Calculations on the reaction SiHCl3(g) → SiHCl2* + Cl* (dissociative adsorption) at the two atoms of one dimer (bare Si and bare Si) on otherwise Br-covered Si(001) with a (2×1) reconstruction (periodic surface cell, 2.36 nm²) with transition-state theory on r²SCAN+rVV10 (remark: this method missed its lab check on barriers) yield a base-10 logarithm of the rate constant (s⁻¹) at 800 °C, with the adsorbed state as the initial state of 10.6 and a base-10 logarithm of the rate constant (s⁻¹) at 1000 °C, with the adsorbed state as the initial state of 10.8.